DFT results

formula & space group & system & theory & remark & result & lab value \\
\hline
Mo4Se7S & R3m, #160 & - & MACE-MPA-0+D3(BJ) (machine-learned potential) & - & average volume per atom 19.8 Å³/atom & - \\
Fe4SbAs & P4mm, #99 & neutral iron monovacancy (next to 4 As, 4 Fe and 1 Sb), supercell of 24 atoms & PBEsol & doubtful & total magnetic moment per cell 28.05 μ_B & - \\
CsCl-type LiAg & - & (110) surface plane, d_slab = 9.0 Å & revPBE & doubtful & electronic density of states near the Fermi level (within about 0.2 eV) 0.313 states/eV per atom & - \\
SrMgSe2 & P4/mmm, #123 & - & r2SCAN+D3(BJ) & - & average volume per atom 25.9 Å³/atom & - \\
spinel tricobalt tetrasulfide & - & - & PBEsol & - & electronic density of states near the Fermi level (within about 0.4 eV) 0.629 states/eV per atom & - \\
ZnGeN2 (zinc germanium nitride) & R3m, #160 & vanadium substituting for germanium, 1 in every 7 substituted & LDA & doubtful: the k-mesh, or the interpolation on it, may be too coarse & total magnetic moment per cell 0.926 μ_B; largest on-site spin moment 0.946 μ_B & - \\
CuGaS2 (copper gallium sulfide) & Pmn21, #31 & - & PBE+D3(BJ) & - & cell parameter a 3.774 angstrom; lattice parameter b 7.480 angstrom; c-axis length 5.290 angstrom & - \\
Sc2Y2AlN5 & R3m, #160 & neutral yttrium monovacancy (site 2 of 2), supercell of 30 atoms & PBE & doubtful: the moment doesn't fit the electron count, so bands are partly filled on this k-mesh & total magnetic moment per cell 1.264 μ_B; largest on-site spin moment 0.176 μ_B & - \\
Hf3Ge4Si2 & C222, #21 & - & PBE & doubtful: it includes the strain energy of another functional's geometry & E_f -0.44 eV per atom & - \\
TiGeSi & Fdd2 & (010) surface, 6.5 Å film & PET-OMAD-S (machine-learned potential) & - & specific surface energy 1.87 J/m2 & - \\
hcp silver & - & (0001) surface plane, d_slab = 9.4 Å & LDA & doubtful: it includes the strain energy of another functional's geometry & specific surface energy 1.16 J/m2 & Ag (Fm-3m): mean surface energy = 1.14 J/m² (crystal-vapor) \\
NiAl2 & Immm & - & r2SCAN & - & electronic density of states near the Fermi level (within about 0.2 eV) 0.258 states/eV per atom; avg. Fermi velocity v_F 7.849 10⁵ m/s & - \\